Simulation summary

TiSSe (P3m1) was studied in PBE+D3(BJ), where its density of states within about 0.2 eV of the Fermi level equals 0.252 states/eV per atom and its mean Fermi velocity equals 3.668 10⁵ m/s.
Within SCAN, WRe (Pm3̄m) is found to have a density of states within about 0.2 eV of the Fermi level of 0.760 states/eV per atom, a mean Fermi velocity of 6.968 10⁵ m/s, a Drude plasma energy (mean over directions) of 9.054 eV and a resistivity times mean free path, ρλ (mean over directions) of 5.057 10⁻¹⁶ Ω m².
Within r2SCAN, Pt₃Zn₃Sn₂ (Pmm2) (+2% uniaxial strain along [100], other dimensions held) is found to have a density of states within about 0.2 eV of the Fermi level of 0.279 states/eV per atom, an energy relative to the unstrained cell of 2.374 meV/atom and a uniaxial stress, positive in tension of 2.175 GPa.
rock-salt VN (Fm-3m) was studied in r2SCAN, where its density of states within about 0.2 eV of the Fermi level equals 0.847 states/eV per atom and its mean Fermi velocity equals 4.343 10⁵ m/s.
Within PBE, a sheet of GeGa2Te4 is found to have a density of states within about 0.2 eV of the Fermi level of 0.215 states/eV per atom.
Within PBE, FeB-type titanium monosilicide (+1% uniaxial strain along [100]) is found to have a density of states within about 0.2 eV of the Fermi level of 0.321 states/eV per atom, an energy relative to the unstrained cell of 0.783 meV/atom and a uniaxial stress, positive in tension of 1.653 GPa.
Within PBE, TiPtNi (Imm2) is found to have a density of states within about 0.2 eV of the Fermi level of 0.683 states/eV per atom and a mean Fermi velocity of 3.189 10⁵ m/s.
Sr₂MgIrO₆ (Fm3̄m) was studied in PBE, where its density of states within about 0.2 eV of the Fermi level equals 0.685 states/eV per atom.
Within WC, TiNiSi₄ (R3̄m) is found to have a density of states within about 0.2 eV of the Fermi level of 0.360 states/eV per atom.
O1-cobalt dioxide was studied in vdW-DF-cx, where its density of states within about 0.2 eV of the Fermi level equals 0.888 states/eV per atom, its mean Fermi velocity equals 1.594 10⁵ m/s, its spin polarisation near the Fermi level equals -41.08 % and its largest spin moment on one atom equals 0.503 μB.
TiMoN₂ (R3̄m) was studied in PBE, where its density of states within about 0.2 eV of the Fermi level equals 0.542 states/eV per atom and its mean Fermi velocity equals 5.357 10⁵ m/s.
Within PBEsol, AgInTe2 (P4/mmm) is found to have a density of states within about 0.2 eV of the Fermi level of 0.429 states/eV per atom, a mean Fermi velocity of 8.175 10⁵ m/s, a shear modulus (Hill average) of 25.86 GPa, a Young's modulus (Hill average) of 68.02 GPa, an energy relative to the I-42d structure of 72.60 meV/atom and a Poisson's ratio (Hill average) of 0.315.
Within PBEsol, Hf4TiSi5 (Immm) is found to have a density of states within about 0.2 eV of the Fermi level of 0.249 states/eV per atom.
Within PBEsol, Ga₄Sb₃P (P4̄3m) is found to have a density of states within about 0.2 eV of the Fermi level of 0.035 states/eV per atom.
Ag₃Zn (Pm3̄m) was studied in AM05, where its density of states within about 0.2 eV of the Fermi level equals 0.260 states/eV per atom and its mean Fermi velocity equals 12.71 10⁵ m/s.
Ni3Sn2Sb2 (C2/m) was studied in PBEsol, where its density of states within about 0.2 eV of the Fermi level equals 0.446 states/eV per atom.